Simulation summary

## water-induced phosphorus–oxygen bond rupture in a cluster model of P2O5–SiO2 glass, PO(OH)$_{2}$-OPO(OH)$_{2}$, in aqueous media, direct pathway with no adduct intermediate, in pure water, 3 extra water molecules treated explicitly
ωB97M-V/SMD//B3LYP-D4 results
remark: this method missed its lab check
Gibbs free energy barrier at 25 °C (largest rise from the reactants or any preceding minimum): 103.3 kJ mol⁻¹
log10 of the per-bond transition state theory rate in s⁻¹ at 25 °C in pure H2O: -5.3

## silicon–hydrogen bond hydrolysis by liquid water for silicon modeled as a Si(SiH$_{3}$)F$_{2}$-H cluster, 3 additional explicit water molecules, pure water, associative pathway, not the lowest one found
ωB97M-V/C-PCM//B3LYP-D4 results
remark: this method missed its lab check
Gibbs free energy barrier at 25 °C (largest rise from the reactants or any preceding minimum): 76.2 kJ mol⁻¹

## the aqueous cleavage of the Si-Si bond of SiH2(OH)-Si(SiH3)2GeH3 (a cluster model of SiGe) by HF2⁻, 3 further explicit waters, etchant at 1 mol/L, associative path
ωB97M-V/SMD//B3LYP-D4 results
remark: this method missed its lab check; rough, as its top isn't a saddle
Gibbs free energy barrier at 25 °C (largest rise from the reactants or any preceding minimum): 74.7 kJ mol⁻¹
log10 of the per-bond transition state theory rate in s⁻¹ at 25 °C in 1 M etchant: -0.3
common logarithm of the per-bond second-order rate constant k$_{2}$ in L mol⁻¹ s⁻¹ (Eyring theory, 25 °C, infinite dilution): -0.3

## aqueous cleavage of the As-O bond of As(OH)2-OAs(OH)2 (a cluster model of the native oxide of a III-V compound of As) by OH⁻, 3 further explicit waters, etchant at 1 mol/L, a second alternative to the lowest path found, dissociative path
r2SCAN-D4/SMD//B3LYP-D4 results
remark: this method missed its lab check; rough, as a constrained structure stands in for a saddle
Gibbs free energy barrier at 25 °C (largest rise from the reactants or any preceding minimum): 54.3 kJ mol⁻¹

## the aqueous cleavage of the Y-O bond of Y(OH)F(H2O)-OY(OH)2(H2O) (a cluster model of Y2O3) by HF2⁻, 3 further explicit waters, etchant at 1 mol/L, an alternative to the lowest path found, a path on which the metal first binds the new group
PBE0-D3(BJ)/SMD//B3LYP-D4 results
remark: this method missed its lab check; the metal has fewer neighbors than in many solids, so may react far more easily than its film; the metal may hold too few waters; ωB97M-V's barriers on metals are below measured ones; forms with a further bridge, which can be much lower, were left out
Gibbs free energy barrier at 25 °C (largest rise from the reactants or any preceding minimum): 40.0 kJ mol⁻¹

## the aqueous oxidation of the Si-Si bond of Si(SiH3)2(OH)-SiH3 (a cluster model of silicon) by HOCl, 3 further explicit waters, etchant at 1 mol/L, one-step oxidation
PBE0-D3(BJ)/SMD//B3LYP-D4 results
remark: this method missed its lab check
Gibbs free energy barrier at 25 °C (largest rise from the reactants or any preceding minimum): 66.7 kJ mol⁻¹
log10 of the per-bond transition state theory rate in s⁻¹ at 25 °C in 1 M etchant: 1.1

## aqueous-phase scission of the silicon–germanium bond in SiH$_{2}$(GeH$_{3}$)-GeH$_{3}$ (a molecular model for SiGe) by the HF$_{2}$⁻ ion, extra explicit waters: 3, etchant: 1 M, mechanism: associative, path: alternative to the lowest found
PBE0-D3(BJ)/SMD//B3LYP-D4 results
remark: this method missed its lab check; rough, as a constrained structure stands in for a saddle; ωB97M-V's barriers for Ge and SiGe are far above those from measured etch rates
Gibbs free energy barrier at 25 °C (largest rise from the reactants or any preceding minimum): 95.1 kJ mol⁻¹

## Si–N bond scission by aqueous HF in the presence of H$_{3}$O⁺ for the SiH(NH$_{2}$)$_{2}$–NHSiH$_{3}$ cluster model of H-rich SiN_x or polysilazane, associative mechanism, 3 additional explicit waters, preformed etchant complex at 1 mol/L
LC-ωPBE-D3(BJ)/SMD//B3LYP-D4 results
remark: this method missed its lab check; probably overstates the barrier, as another protonated group would leave first; ωB97M-V's Si-N barriers are far below those from measured etch rates
Gibbs free energy barrier at 25 °C (largest rise from the reactants or any preceding minimum): 26.1 kJ mol⁻¹
per-bond log10 TST rate (rate in s⁻¹) for 1 M preassociated etchant at T = 25 °C: 8.2

## the aqueous cleavage of the In-O bond of In(OH)2(H2O)-OGa(OH)2(H2O) (a cluster model of an oxide of In, Ga, Zn or Sn, such as IGZO or ITO) by HF with H3O⁺, 3 further explicit waters, etchant at 1 mol/L, its parts already together, a path on which the metal first binds the new group
ωB97M-V/C-PCM//B3LYP-D4 results
remark: this method missed its lab check; the metal has fewer neighbors than in many solids, so may react far more easily than its film; the metal may hold too few waters; ωB97M-V's barriers on metals are below measured ones; forms with a further bridge, which can be much lower, were left out
Gibbs free energy barrier at 25 °C (largest rise from the reactants or any preceding minimum): 64.2 kJ mol⁻¹
per-bond log10 TST rate (rate in s⁻¹) for 1 M preassociated etchant at T = 25 °C: 1.6

## aqueous cleavage of the Si-O bond of C8H24O4Si4 (SMILES C[Si]1(C)O[Si](C)(C)O[Si:1](C)(C)[O:2][Si](C)(C)O1, between its mapped atoms) by acid hydrolysis with H3O⁺, explicit solvation by 3 further H2O, 1 mol dm⁻³ etchant, by an associative mechanism
LC-ωPBE-D3(BJ)/SMD//B3LYP-D4 results
remark: this method missed its lab check; probably too high, as the hydronium must stay beside the bond
Gibbs free energy barrier at 25 °C (largest rise from the reactants or any preceding minimum): 98.3 kJ mol⁻¹
log10 of the per-bond transition state theory rate in s⁻¹ at 25 °C in 1 M etchant: -4.4

## the aqueous oxidation of the Si-Si bond of SiH(OH)2-SiH3 (a cluster model of silicon) by peracetic acid, 3 further explicit waters, etchant at 1 mol/L, multistep oxidation
r2SCAN-D4/SMD//B3LYP-D4 results
remark: this method missed its lab check
Gibbs free energy barrier at 25 °C (largest rise from the reactants or any preceding minimum): 48.4 kJ mol⁻¹
log10 of the per-bond transition state theory rate in s⁻¹ at 25 °C in 1 M etchant: 4.3

## aqueous cleavage of the Si-N bond of Si(NH2)3-N(SiH3)2 (a cluster model of silicon nitride) by acetic acid, explicit solvation by 3 further H2O, 1 mol dm⁻³ etchant, by an associative mechanism
ωB97M-V/SMD//B3LYP-D4 results
remark: this method missed its lab check; probably overstates the barrier, as another protonated group would leave first; ωB97M-V's Si-N barriers are far below those from measured etch rates
Gibbs free energy barrier at 25 °C (largest rise from the reactants or any preceding minimum): 104.2 kJ mol⁻¹
log10 of the per-bond transition state theory rate in s⁻¹ at 25 °C in 1 M etchant: -5.5
common logarithm of the per-bond second-order rate constant k$_{2}$ in L mol⁻¹ s⁻¹ (Eyring theory, 25 °C, infinite dilution): 2.1

## aqueous cleavage of the Si-N bond of Si(NH2)2F-NHSiH3 (a cluster model of silicon nitride) by HO2⁻ (keeping its O-O bond), explicit solvation by 3 further H2O, 1 mol dm⁻³ etchant, by an associative mechanism
ωB97M-V/SMD//B3LYP-D4 results
remark: this method missed its lab check; probably overstates the barrier, as another protonated group would leave first; ωB97M-V's Si-N barriers are far below those from measured etch rates
activation free energy at 25 °C (largest rise from the reactants or any earlier minimum, on or off the pathway): 46.4 kJ mol⁻¹
log10 of the per-bond transition state theory rate in s⁻¹ at 25 °C in 1 M etchant: 4.7
common logarithm of the per-bond second-order rate constant k$_{2}$ in L mol⁻¹ s⁻¹ (Eyring theory, 25 °C, infinite dilution): 6.5

## the aqueous cleavage of the Si-H bond of Si(GeH3)F2-H (a cluster model of SiGe) by HF, 3 further explicit waters, etchant at 1 mol/L, associative path
PBE0-D3(BJ)/SMD//B3LYP-D4 results
remark: this method missed its lab check
Gibbs free energy barrier at 25 °C (largest rise from the reactants or any preceding minimum): 50.3 kJ mol⁻¹
log10 of the per-bond transition state theory rate in s⁻¹ at 25 °C in 1 M etchant: 4.0

## HF-induced Si–Si bond scission in the silicon model cluster Si(SiH$_{3}$)F$_{2}$–SiH$_{3}$ in the aqueous phase, no further explicit waters, etchant at 1 mol/L, direct path with no adduct
PBE0-D3(BJ)/SMD//B3LYP-D4 results
remark: this method missed its lab check
Gibbs free energy barrier at 25 °C (largest rise from the reactants or any preceding minimum): 162.2 kJ mol⁻¹
log10 of the per-bond transition state theory rate in s⁻¹ at 25 °C in 1 M etchant: -15.6

## breaking of the silicon-silicon bond in Si(SiH$_{3}$)$_{2}$(OH)-SiH$_{3}$ (a molecular model of silicon) by the F⁻ ion in water, no further explicit waters, etchant at 1 mol/L, associative path
r2SCAN-D4/SMD//B3LYP-D4 results
remark: this method missed its lab check; with so few waters the separated reactants lie too high, so the etchant seems too reactive
Gibbs free energy barrier at 25 °C (largest rise from the reactants or any preceding minimum): 30.9 kJ mol⁻¹
log10 of the per-bond transition state theory rate in s⁻¹ at 25 °C in 1 M etchant: 7.4